RPBE-D3//r2SCAN+rVV10 gives SO2/Si(100)-(2×1)-H (one H bonded to each dimer atom) (coverage 0.85 per nm², reacted: 1 of its O on 1 Si, its S on 1 Si, inserted into a surface bond, and in the surface 1 Si-Si bond opened) (remark: not checked against measurements; other products may be lower) a ΔE_ads, reactive, from the gas phase (exothermic < 0) of -0.62 eV.
r2SCAN predicts that interstitial C in monoclinic ZrO2 in P21/c (charge +4) (remark: such values missed their lab check, which had only other elements) has a defect-induced change in the 3d binding energy of one zirconium atom 2.5 Å from the center of the defect (initial-state model, relative to the perfect crystal) of 0.86 eV, a defect-induced change in the 3d binding energy of one zirconium atom 2.8 Å from the center of the defect (initial-state model, relative to the perfect crystal) of 0.97 eV and a defect-induced change in the 3d binding energy of one zirconium atom 2.9 Å from the center of the defect (initial-state model, relative to the perfect crystal) of 0.78 eV.
RPBE//rev-vdW-DF2 gives H2(ads) on Rh(111) with an initial acetylacetonate coverage of 1.3 per nm² (1.57 nm² cell, acac: acetylacetonate) (remark: the same calculation in rev-vdW-DF2 missed its lab check on clean surfaces; it may split as it lands) a ΔE_ads (negative for stable adsorption) of -0.17 eV.
r2SCAN-D4//ωB97X-D3(BJ) predicts that the gas-phase electron-impact dissociative ionization e + Si(SiH3)F2 → SiF2⁺ + SiH3 + 2e (remark: not checked against measurements) has a thermochemical threshold at 0 K of 11.83 eV.
r2SCAN-D4//ωB97X-D3(BJ) predicts that the gas-phase ion-pair formation e⁻ + SiHF2I → SiF2I⁺ + H⁻ + e⁻ (remark: not checked against measurements) has a thermochemical threshold at 0 K of 11.32 eV.
RPBE predicts that cubic germanium (Ge) in Fd-3m ([210] tensile deformation with full transverse and shear relaxation) (remark: not checked against measurements) has a critical engineering strain εc at peak tensile stress of 22.5 %.
r2SCAN+rVV10 predicts that a single Co adatom on Co(0001) with a quarter monolayer of S (remark: not checked against measurements; the added element's arrangement is assumed) has a surface migration energy by the hopping mechanism, easiest direction of 0.460 eV.
ωB97X-D3(BJ) predicts that gaseous CClBr⁺ (doublet, cation of: bromochloromethylene) has a R_C–Cl of 1.581 Å, a R_C–Br of 1.740 Å and a Br–C–Cl angle of 136 °.
B3LYP-D4/C-PCM gives the second intermediate in the aqueous cleavage of the Sn-O bond of Sn(OH)3-OSn(OH)3 (a cluster model of SnO2) by F⁻ (1 further explicit water, etchant at 1 mol/L, a path on which the metal first binds the new group; at this point: with the bond whole and a new group other than water on the metal) a length of the Sn–O bond to the leaving group of 2.129 Å, an internuclear separation R(Sn–F) of the new bond of 2.025 Å and a new bond–leaving group bond angle of 179 °.
PBEsol with spin–orbit coupling + Landauer transport gives the hcp Ru(0001) / B20 PtAl(001) junction (bottom layer named first, 15:4 surface-cell coincidence, residual strain ≤ 1%, close-packed rows at 7° to those of the preceding crystal) (remark: the same calculation in r2SCAN missed its lab check on sharp joins of pure metals; an idealized interface; sensitive to the cell, as the crystal has few channels; may not be converged) a specific resistance (resistance × area) of 8.50 fΩ m², an average probability that an electron coming from the lower Ru is reflected of 94.7 %, an average electron reflection probability on incidence from the upper PtAl of 54.5 % and a ballistic Landauer conductance per unit area of 0.08772 ×10¹⁵ S/m².
r2SCAN with semicore states gives a Ga atom (bonded to 5 O at 1.87 to 1.98 Å) in In-Ga-Zn oxide (amorphous, 1:2:1 metal atomic ratio) (defect-free, melt-quenched sample 4) (remark: such values missed their lab check; a learned potential made the glass) a ⁷¹Ga C_Q of 16.4 MHz.
HSE06 predicts that Hf3Ir5B2 in P4/mbm (r2SCAN structure) has a Fermi velocity averaged over the Fermi surface of 9.49 ×10⁵ m/s.
CCSD(T)//PBE0-D3(BJ) gives the gas-phase reaction Si(OMe)3(OiPr) → Si(OH)(OMe)3 + propene (remark: not checked against measurements) a reaction enthalpy at 298 K of 59.3 kJ/mol.
binary-encounter-Bethe (BEB) theory on Hartree-Fock orbitals with an ωB97M-V threshold gives gaseous SeBr (name: selenium monobromide) (remark: not checked against measurements) an electron-impact TICS at 70 eV of 8.01 Å², an electron-impact TICS at 100 eV of 7.41 Å², an electron-impact TICS at 200 eV of 5.47 Å², an electron-impact TICS at 500 eV of 3.03 Å² and an electron-impact TICS at 1000 eV of 1.79 Å².
harmonic transition-state theory on rev-vdW-DF2 predicts that the CH3OH* → CH3* + OH* step on the Al-terminated (110) facet of γ-TiAl (remark: this method missed its lab check on barriers; the program warned about an electronic state) has a base-10 logarithm of the forward reaction rate constant in s⁻¹ at 200 °C of 3.4, a base-10 logarithm of the forward reaction rate constant in s⁻¹ at 300 °C of 5.2, a base-10 logarithm of the forward reaction rate constant in s⁻¹ at 400 °C of 6.5, a log10 of the reverse rate constant in s⁻¹ at 300 °C, per site at unit coverages of -6.0 and a base-10 logarithm of the reactive sticking coefficient at 300 °C of -4.9.
r2SCAN gives oxygen interstitial migration in hexagonal tantalum nitride (TaN) in P-6m2 (at the top of the highest barrier on the 3D diffusion pathway, 1 N and 3 Ta neighboring O) (remark: rough, from a coarse k-mesh) a trace of the relaxation volume tensor of 9.8 Å3.
CCSD(T)//ωB97X-D3(BJ) predicts that gaseous NbMe2 (name: dimethylniobium) (remark: not checked against measurements; spin-contaminated) has an electron affinity at the fixed neutral geometry of 0.61 eV.
HSE06 gives CO on N's site in free-standing monolayer h-BN (remark: depends on the cell's size; a lower bound, as the guest's own compounds aren't counted; not checked against measurements) an E_f(q=0) under B-rich conditions with graphite and O2 gas as the C and O references of 0.48 eV and an E_f(q=0) under N-rich conditions with graphite and O2 gas as the C and O references of 3.15 eV.
ωB97X-D3(BJ) gives gaseous RhMe⁻ (doublet, anion of: methylrhodium) a ZPVE of 0.916 eV, an ω_min (harmonic) of 505 cm⁻¹ and a highest harmonic frequency of 3021 cm⁻¹.
optB88-vdW//rev-vdW-DF2 gives the CH3CH2I/Ru(0001) adsorption system (remark: the same calculation in rev-vdW-DF2 missed its lab check on binding energies) a Gibbs free energy change on adsorption (harmonic) at 200 °C and 10 Pa of -0.19 eV, a Gibbs free energy change on adsorption (harmonic) at 300 °C and 10 Pa of 0.06 eV and a Gibbs free energy change on adsorption (harmonic) at 400 °C and 10 Pa of 0.30 eV.
scalar-relativistic ωB97M-V gives an isolated pair of neutral Ne and Cl atoms (lowest electronic state found, head-on collision, by centre-of-mass energy) (remark: not checked against measurements) a distance of closest approach at 1000 eV of 0.3671 Å and a distance of closest approach at 3000 eV of 0.2251 Å.
optB88-vdW//r2SCAN+rVV10 predicts that the reaction O-[C3H9Si]* + MoO2Cl2 → O-MoOCl2(O[C3H9Si])* at a full inhibitor layer of (dimethylamino)trimethylsilane (bound by SiMe3(NMe2) + H* → SiC3H9* + C2H7N; 2.8 per nm²) on amorphous SiO2 with 4.1 OH per 100 Å² of surface (slab cell with a surface area of 1.45 nm²) (remark: not checked against measurements; one patch of a glass that a learned potential made; the slab has a lower form) has a final-state energy with products adsorbed, relative to reactants at infinite separation of -0.36 eV.
LAK predicts that 6H-CaAlSi (r2SCAN-optimized geometry) has a Fermi velocity averaged over the Fermi surface of 6.17 ×10⁵ m/s.
scalar-relativistic MP2 gives the isolated neutral Cl–V diatomic system (lowest-energy state found, zero impact parameter, as a function of c.m. collision energy) (remark: not checked against measurements; less sure, as one determinant describes the pair poorly) a distance of closest approach at 1 eV of 1.620 Å, a distance of closest approach at 3 eV of 1.552 Å and a distance of closest approach at 1000 eV of 0.4683 Å.
HSE06 at r2SCAN's lattice predicts that Ti on Hf's site next to interstitial H in HfSiO4 in I41/amd (charge +1, C1 symmetry) has a length of the defect's H-O bond of 0.983 Å and a d(H···O) from the defect H to the closest acceptor it faces of 2.022 Å.
HSE06 gives Ba-doped tetragonal (P42/nmc) Hf0.5Zr0.5O2 with Ba on 9.38% of cation sites and compensating vacancies on 4.69% of O sites (fully relaxed Zr15Hf14Ba3O61 supercell, one special quasi-random structure) (remark: not checked against measurements; the tetragonal cell is distorted, and is tetragonal only on average) a calculated band gap Eg (counting any defect levels) of 5.5 eV.
HSE06 predicts that a Si dangling bond (backed by three O) with added O near the interface of SiO2 on the polar faces of 4H-SiC (4.6 Å into a-SiO2 from interface 1, SiO2/4H-SiC(0001) (Si face)) (remark: one site in one model; the site was built around H, so may be tight; a lower structure may be missing; the passivant also bonds to other atoms; not checked against measurements) has a binding energy of O relative to a free O atom (positive if bound), charge state -1 before and after binding of 7.55 eV, an energy released on binding a free O atom with the Fermi level in the middle of the 4H-SiC band gap of 5.52 eV and a BE w.r.t. free O atom (positive = bound, EF at 4H-SiC CB edge) of 7.55 eV.
r2SCAN+rVV10 predicts that fluorinated α-Al2O3(0001), with 15.3 bridging F per nm² (remark: a thin slab's edges, which may be those of its other face) has an E_VBM vs. vacuum level of -9.32 eV and an E_CBM (vs. vacuum) of -1.61 eV.
scalar-relativistic LDA predicts that an isolated pair of neutral H and Bi atoms (lowest electronic state found, head-on collision, by centre-of-mass energy) (remark: not checked against measurements; lacks spin-orbit coupling, which matters here) has a distance of closest approach at 1 eV of 1.254 Å, a distance of closest approach at 3 eV of 1.177 Å, a distance of closest approach at 10 eV of 1.016 Å, a distance of closest approach at 30 eV of 0.811 Å and a distance of closest approach at 100 eV of 0.573 Å.
HISS gives an iron-on-hafnium substitution in monoclinic hafnium oxide in P2_1/c (μ_tot(q = +2) = 6 μB, μ_tot(q = +1) = 5 μB) (remark: the same atoms are lower as another defect; the spin is unsure; the host itself traps this carrier about as well; this method missed its lab check) a (+1/+2) CTL above the VBM of 0.76 eV and a (+1/+2) CTL below the CBM of 5.82 eV.
ωB97M-V/SMD//B3LYP-D4 predicts that Si–Ge bond oxidation by aqueous H2O2/HCl in the SiH2(GeH3)-GeH3 cluster model of SiGe (3 more explicit waters, c(etchant) = 1 mol/L, etchant preassembled, oxidation in one step) (remark: this method missed its lab check) has an electronic energy of the pre-reaction complex with respect to the separated reactants of -21.7 kJ/mol, an electronic energy of the transition state relative to the separated reactants (Si-O forms, Ge-O forms, Si-Ge breaks, O-O breaks and H transfer) of 95.5 kJ/mol and a ΔE_elec of the product complex vs. separated reactants of -453.5 kJ/mol.
r2SCAN-D4//ωB97X-D3(BJ) predicts that the ligand-exchange pathway from MoOCl4 + AlH3 to MoH(O)Cl3 + AlH2Cl in the gas phase (remark: not checked against measurements) has an enthalpy of reaction at 298 K of -98.9 kJ/mol.